DFT results

| Formula | Space group | System | Functional | Remark | Result | lab value |
|---|---|---|---|---|---|---|
| ordered Ba<sub>0.5</sub>Sr<sub>0.5</sub>TiO<sub>3</sub> | Amm2, orthorhombic | - | PET-OMAD-S+D3(BJ) (machine-learned potential) | - | volume 12 Å³ per atom | - |
| face-centered cubic platinum | - | - | EAM (force field) | - | bulk modulus 280 GPa | bulk modulus 278.3 GPa (298 K, isothermal) |
| ordered Sr<sub>3</sub>Si<sub>0.5</sub>Ge<sub>0.5</sub>O | Pmma, orthorhombic | +1.6% (001) biaxial strain | SevenNet-0 (machine-learned potential) | - | energy relative to the unstrained cell 2.860 meV/atom; mean in-plane stress, positive in tension 1.066 GPa | - |
| Se | P3121 | - | vdW-DF-cx | - | shear modulus (Hill average) 20.48 GPa; Young's modulus (Hill average) 50.50 GPa; elastic constant C11 41.56 GPa; elastic constant C12 11.44 GPa; elastic constant C13 30.92 GPa | Se (amorphous): shear modulus 3.69 GPa (derived from measured elastic constants), Young's modulus 10.21 GPa (derived from measured elastic constants) |
| KFeSe<sub>2</sub> | C2/c, monoclinic | +1.5% (001) biaxial strain | PBE | not the ground state | net magnetic moment 0.7 μB per atom | - |
| Zr5Al2C3 | R-3m | - | r²SCAN | - | formation energy -0.9 eV per atom | - |
| TiNb<sub>2</sub>TaC<sub>4</sub> | P2/m, monoclinic | - | LDA | doubtful: it includes the strain energy of another functional's geometry | formation energy -0.8 eV per atom | - |
| Pb<sub>2</sub>TiSnO<sub>6</sub> | P4/mmm, tetragonal | - | HSE06 | - | theoretical smallest direct gap 3.085 eV | - |
| ordered Sn<sub>0.25</sub>Ge<sub>0.25</sub>Si<sub>0.5</sub>O<sub>2</sub> | P2/m, monoclinic | - | GW (G0W0@PBEsol) | - | theoretical smallest direct gap 4.226 eV | - |
| PbCaNb2O6 | P4/mmm | - | WC | - | formation energy -2.6 eV per atom | - |
| ordered GeZr<sub>0.5</sub>Hf<sub>0.5</sub>O<sub>3</sub> | P4/mmm, tetragonal | - | HSEsol | - | theoretical band gap 2.4 eV | - |
| Zr<sub>2</sub>CN | R-3m, rhombohedral | (0001) plane strained biaxially by +1%, remaining dimensions unchanged | PBEsol | - | theoretical band gap 0.0 eV | - |